First-principles data

Q: What does DFT-HSE06 give for As substituting for S (site 2 of 3) in Sn4S7Se in R3m (14.3% As) (remark: doubtful: the step to a band edge, which was taken from another method's bands, may not hold here)?
A: The theoretical highest occupied to lowest unoccupied eigenvalue gap is 0.000 eV.

Q: What does optB86b-vdW give for a free-standing 2D crystal of monoclinic SbVSe4 in P2/m (1L)?
A: The electronic density of states near the Fermi level (within about 0.2 eV) is 0.686 states/eV per atom and the largest local magnetic moment (spin contribution) is 0.960 Bohr magnetons.

Task: estimate the DFT-PBE result for CuPt-ordered In2SbAs (11-20) (slab thickness = 6.8 Å).
Answer: surface energy 0.4 J m⁻²

Task: estimate the PET-MAD-S 1.6 (machine-learned potential) result for cubic Nb6InPb in Pm-3.
Answer: G_H 51.69 GPa, polycrystalline Young's modulus (Hill) 138.0 GPa, highest Gamma-point phonon wavenumber of the calculated cell 196.3 1/cm, ΔH_mix relative to Nb3Pb (Pm-3n) and Nb3In (Pm-3n) -4.284 meV atom⁻¹, ν (Hill average) 0.335 and longitudinal sound velocity v_l (polycrystalline) 4.664 km/s

Q: What does PET-OMat-S (machine-learned potential) give for neutral Li in an interstitial position in alpha-Ga2O3 in R-3c (Ga-rich case, periodic cell with 40 atoms)?
A: The formation energy is -0.2 eV.

Q: What does PET-OMAD-S (machine-learned potential) give for monoclinic Al10As2Sb5P3 in Pm?
A: The atomic volume is 25 Å3/atom.

Task: estimate the DFT-PBE result for rhombohedral SrTiO3 in R3m.
Answer: a 5.576 Å and c-axis lattice parameter 6.857 Å

Q: What does DFT-PBE give for a (010) thin film of Sc2Pt3Si2 (~9 Å thick)?
A: The electronic density of states near the Fermi level (within about 0.2 eV) is 0.483 states/eV per atom.

Task: estimate the DFT (LDA) result for a sheet of VAsBr in P3m1 (3 layers).
Answer: theoretical bandgap 0.0 eV

Q: What does WC give for cubic TaFe in Pm-3m?
A: The net magnetization is 0.4 Bohr magnetons per atom.

Task: estimate the DFT-PBE result for Na3LiH4 in Pm-3m (remark: doubtful: the cell and its end members may not have kept one structure).
Answer: ΔH_mix relative to NaH (Fm-3m) and LiH (Fm-3m) 43.76 meV atom⁻¹

Q: What does DFT-PBEsol give for substitutional Bi on the Ge site in hexagonal Ge3Si3N8 in P-6 (1 out of 6) (remark: doubtful)?
A: The total magnetic moment per cell is 0.332 Bohr magnetons and the largest local magnetic moment (spin contribution) is 0.067 Bohr magnetons.